{"formula": "magnesium cobalt oxide (MgCo₇O₈)", "sg": "P3m1", "case": "uniaxial [0001] strain of +0.75%", "xc": "rigid-ion Morse (force field)", "remark": "not the ground state", "cell volume per atom [A^3/atom]": 12.0}
{"formula": "tantalum molybdenum rhenium sulfide (TaMo₂ReS₈)", "sg": "Pmm2", "case": "+2% biaxial strain parallel to (010)", "xc": "PBE+D3(BJ)", "lattice parameter along the a axis [angstrom]": 3.227, "unit cell dimension b [angstrom]": 12.02, "unit-cell parameter c [angstrom]": 5.588, "crystal density [g/cm3]": 6.246, "average distance from each atom to its closest neighbor [angstrom]": 2.413, "smallest first-neighbour distance of sulfur [angstrom]": 2.401}